{"compound": "dissociative electron attachment to gas-phase IF4 yielding IF3⁻ + F", "method": "CCSD(T)//ωB97X-D3(BJ)", "remark": "not checked against measurements", "thermochemical threshold at 0 K [eV]": -0.65}
{"compound": "the gas-phase reaction La(nPr)3 → LaH(nPr)2 + propene", "method": "CCSD(T)//PBE0-D3(BJ)", "remark": "not checked against measurements; the saddle lies below the separated products", "one-step activation enthalpy at 298 K [kJ mol⁻¹]": 74.3}
{"compound": "intermediate in the gas-phase formation of MoOF3I and AlFI2 from MoOF4 and AlI3 via ligand exchange", "system": "singlet, containing both reactant and product bonds, off the reaction pathway", "method": "r²SCAN-D4//ωB97X-D3(BJ)", "remark": "not checked against measurements", "H − H(separated reactants) at 298 K [kJ mol⁻¹]": -79.4}
{"compound": "the gas-phase dissociative electron attachment e⁻ + c-C3F6 → C3F5 (SMILES F[C]1C(F)(F)C1(F)F) + F⁻", "system": "parent molecule: hexafluorocyclopropane", "method": "PBE0-D3(BJ)//ωB97X-D3(BJ)", "remark": "not checked against measurements", "thermochemical threshold at 0 K [eV]": 1.62}
{"compound": "free-standing HfO2 slab (parent phase: polar orthorhombic Pca21, orientation: (111), cation layers: 5)", "system": "polar axis [001], (1×2) surface cell of 90 Å² with 3 × (OH⁻ adsorbed on the P+ surface, H⁺ on the P− surface)", "method": "r²SCAN on r²SCAN+rVV10 geometries", "remark": "not checked against measurements; includes the effect of the field from its faces' net charge", "slab energy in excess of the bulk crystal and free H2O at 0 K, divided by the total area of both surfaces [J/m²]": 0.978, "relative energy ΔE taking the bulk m-phase (P21/c) and isolated H2O at 0 K as zero [meV per cation]": 336.0, "formation energy per pair of surface charges from the clean film and H2O (negative when energetically favoured) [eV]": -1.956}
{"compound": "reaction Mo(N(CH3)2)* + H* → Mo* + HN(CH3)2* on Mo/N-terminated β-Mo2N(001)", "method": "harmonic transition-state theory on rev-vdW-DF2", "remark": "this method missed its lab check on barriers; the saddle is only one stage's, and another may be higher; DFT didn't follow the whole path", "log10 of the forward rate coefficient in s⁻¹ per surface site at 200 °C, for unit coverages of the reactants": -1.5, "log10 of the forward rate coefficient in s⁻¹ per surface site at 300 °C, for unit coverages of the reactants": 1.3, "log10 of the forward rate coefficient in s⁻¹ per surface site at 400 °C, for unit coverages of the reactants": 3.2, "log10 of the reverse rate constant in s⁻¹ at 300 °C, per site at unit coverages": 7.6}
{"compound": "SiH3(NMe2) adsorbed on a free monolayer of WSe2", "system": "undissociated, 0.66 molecules/nm²", "method": "r²SCAN+rVV10", "minimum nonbonded H(ads)···Se(surf) distance [Å]": 3.06}
{"compound": "B2 LuAu", "space_group": "Pm-3m", "method": "RPBE", "unit cell dimension a [Å]": 3.571, "measured": "a = 3.495 Å (CsCl type, 298 K)"}
{"compound": "RuS + S channel of gas-phase RuS2 dissociation", "method": "ωB97M-V//ωB97X-D3(BJ)", "remark": "not checked against measurements; unsure, as CCSD(T) disagrees; a ground state's spin is unsure", "0 K bond dissociation energy [eV]": 3.40}
{"compound": "dissociative electron attachment to gas-phase TeO2Br2 yielding TeOBr2⁻ + O", "method": "PBE0-D3(BJ)//ωB97X-D3(BJ)", "remark": "not checked against measurements", "thermochemical threshold at 0 K [eV]": -0.91}
{"compound": "oxidation in water of the germanium–hydrogen bond of Ge(GeH3)2F-H, a cluster representing germanium, by H2O2", "system": "explicit solvation by 3 extra waters, 1 molar etchant, oxidation in more than one elementary step", "method": "LC-ωPBE-D3(BJ)/SMD//B3LYP-D4", "remark": "this method missed its lab check", "G(reactant complex) − G(separated reactants) at 25 °C [kJ mol⁻¹]": 28.5, "G(adduct intermediate) − G(separated reactants) at 25 °C [kJ mol⁻¹]": 68.8, "ΔG(TS2) vs. separated reactants (H–O forming, Ge–H and O–O breaking, 25 °C) [kJ mol⁻¹]": 164.3, "Gibbs free energy of the product complex relative to the separated reactants at 25 °C [kJ mol⁻¹]": -358.7}
{"compound": "amorphous In-Ga-O with In:Ga = 1:1", "system": "12 O atoms (those within 4 Å of the defect) at interstitial H (charge -1; as H on metal; nearest metals Ga at 1.6 Å, In at 1.8 Å, Ga at 3.3 Å, In at 3.3 Å and In at 3.5 Å)", "method": "r²SCAN", "remark": "not checked against measurements; a learned potential made the glass; usually not the lowest form at this charge; includes a lasting rearrangement of the glass; without the cell's charged background, about 0.2 eV higher per unit of positive charge", "average initial-state O 1s BE shift vs. the same atoms in the defect-free cell [eV]": -0.19}
{"compound": "an interstitial O2 molecule in amorphous In-Zn oxide (In:Zn = 5:1)", "system": "charge -2, as a peroxide ion, with O bonded to Zn at 2.03 Å, In at 2.20 Å, In at 2.34 Å, and O bonded to In at 2.29 Å, In at 2.51 Å", "method": "r²SCAN", "remark": "a learned potential made the glass; in a larger cell the conduction band may take its electrons", "O–O bond length [Å]": 1.496, "highest harmonic vibrational frequency of the defect atoms (host fixed) [cm⁻¹]": 838, "mean Bader charge on those oxygen atoms [e]": -0.74}
{"compound": "Co(SiCl3)(CO)2⁻ + CO channel of dissociative attachment to Co(SiCl3)(CO)3 in the gas phase", "method": "PBE0-D3(BJ)//ωB97X-D3(BJ)", "remark": "not checked against measurements; the double hybrid and the other functionals disagree", "thermochemical threshold at 0 K [eV]": -1.27}
{"compound": "α-cristobalite SiO2(101) with 4.9 single silanols per nm²", "system": "reaction La-O-H* + HfCl4 → La-O-HfCl3* + HCl (next cycle's ligand exchange; following O-H* + LaCp3 → O-La(C5H5)2* + CpH and then O-La(C5H5)2* + H2O → O-La(C5H5)(OH)* + CpH and then O-La(C5H5)(OH)* + H2O → O-La(OH)2* + CpH; the grafted La is bonded to two O and two OH of the surface), 1.63 nm² cell", "method": "ωB97M-V//r²SCAN+rVV10", "remark": "r2SCAN+rVV10 missed its lab check on barriers; a higher saddle may lie on the way; a lower path may exist; other bonds change too; the reference surface relaxed to a lower form", "Ea from the adsorbed state [eV]": 2.13, "relative energy of the transition state (zero = separated reactants) [eV]": -0.63, "reverse barrier from the adsorbed products [eV]": 0.04, "overall activation energy, largest rise from any state to a later one, with desorption included [eV]": 2.50}
{"compound": "4H-carborundum", "system": "complex of magnesium at the silicon position and interstitial hydrogen, 4H polytype, charge +1, spin 1, on the quasi-cubic site of Si, about Cs symmetry, nucleus: C with 3 Si at 1.85 to 1.86 Å and 1 Mg at 2.16 Å, 3.39 Å from the atom with the most spin", "method": "r²SCAN on HSE06 geometries", "remark": "in a test radical the isotropic part was over 25% off the all-electron value", "isotropic ¹³C hyperfine coupling constant [MHz]": 25.0, "¹³C anisotropic hyperfine parameter b (A∥ = a + 2b) [MHz]": 14.9}
{"compound": "L10 PtZn", "space_group": "P4/mmm, No. 123", "system": "single-crystalline, specularity parameter p = 0, average over crystal orientations", "method": "PBEsol + a Boltzmann size-effect model", "remark": "not checked against measurements; its bulk resistivity comes from a calculation that missed its lab check", "thin-film resistivity at 295 K and 5 nm thickness [micro-ohm cm]": 12.2, "thin-film resistivity at 295 K and 10 nm thickness [micro-ohm cm]": 8.10, "thin-film resistivity at 295 K and 20 nm thickness [micro-ohm cm]": 5.76, "thin-film resistivity at 295 K and 50 nm thickness [micro-ohm cm]": 4.18}
{"compound": "gaseous GaCl2(NMe2)⁺", "system": "doublet, cation of: dichloro(dimethylamido)gallium", "method": "ωB97X-D3(BJ)", "Ga–Cl distance (center to ligand) [Å]": 2.073, "Ga–N distance [Å]": 1.965, "Cl–Ga–Cl angle [deg]": 136, "angle between the Ga–Cl and Ga–N bonds [deg]": 112}
{"compound": "wurtzite zinc(II) oxide", "system": "complex of aluminum at the zinc position and a zinc monovacancy, lowest-energy configuration for each charge state", "method": "HSE06", "remark": "its two charges lie on unlike sites or axes; not checked against measurements", "(+1/0) charge transition level above the VBM at -1.5% hydrostatic volume change [eV]": 0.390, "(+1/0) charge transition level above the VBM at +1.5% hydrostatic volume change [eV]": 0.466, "defect level E(+1/0) − Ev, (001) biaxial strain of -2% [eV]": 0.437, "defect level E(+1/0) − Ev, (001) biaxial strain of +2% [eV]": 0.420, "thermodynamic transition level (+1/0) relative to the valence band maximum, uniaxial stress along [100] giving -1% strain, energetically preferred orientation [eV]": 0.403, "thermodynamic transition level (+1/0) relative to the valence band maximum, uniaxial stress along [100] giving +1% strain, energetically preferred orientation [eV]": 0.404}
{"compound": "free-standing ZrO2 slab (parent phase: polar orthorhombic Pca21, orientation: (001), cation layers: 3)", "system": "polar axis [001], no adsorbates, faces labeled by the initial (as-cut) polarization direction", "method": "HSE06 on r²SCAN+rVV10 geometries", "remark": "not checked against measurements; the film left that phase as it relaxed, and what it became depends on the search; the k-mesh can miss a band edge", "ionization potential of the positively poled surface [eV]": 8.17, "IE of the P⁻ face [eV]": 8.18, "EA of the positively polarized surface [eV]": 2.83, "E_vac − E_CBM at the negative polar face [eV]": 2.84, "calculated electronic band gap (counting any surface states) [eV]": 5.3}
{"compound": "the aqueous reaction HCl + SiF2(SiH3)2 → SiF2Cl(SiH3) + SiH4", "system": "undissociated molecules at 1 mol/L in pure water, no explicit solvent", "method": "DLPNO-CCSD(T)/CBS//B3LYP-D4 plus ωB97M-V/SMD solvation", "remark": "checked against only a few measurements", "Gibbs free energy of reaction at 25 °C [kJ mol⁻¹]": -111.7}
{"compound": "reaction CH2OH* → CH2* + OH* on Si/Ti-terminated C54-TiSi2(131) (axes a < b < c)", "method": "harmonic transition-state theory on optB88-vdW//rev-vdW-DF2", "remark": "the same calculation in rev-vdW-DF2 missed its lab check on barriers", "decadic logarithm of the forward rate coefficient in s⁻¹ at 200 °C": 9.4, "decadic logarithm of the forward rate coefficient in s⁻¹ at 300 °C": 10.0, "decadic logarithm of the forward rate coefficient in s⁻¹ at 400 °C": 10.5, "log10 of the reverse rate constant in s⁻¹ at 300 °C, per site at unit coverages": -6.1}
{"compound": "gas-phase reaction BH2(OtBu) → BH2 + OtBu", "method": "r²SCAN-D4//PBE0-D3(BJ)", "remark": "not checked against measurements", "bond dissociation enthalpy at 298 K [kJ mol⁻¹]": 557.7}
{"compound": "substitutional fluorine impurity (F_O) in amorphous In-Ga-Zn-O of composition In:Ga:Zn = 3:2:1", "system": "O site, first coordination shell in the undefected structure: 3 In at 2.08, 2.13, 2.27 Å", "method": "HISS", "remark": "a learned potential made the glass; not checked against measurements; one site in one model", "O vacancy filling energy relative to ½F2 (q = 0 empty, q = +1 filled, EF at the CBM, negative if exothermic) [eV]": -4.30, "O vacancy filling energy relative to ½F2 (q = +2 empty, q = +1 filled, EF at the CBM, negative if exothermic) [eV]": -5.45}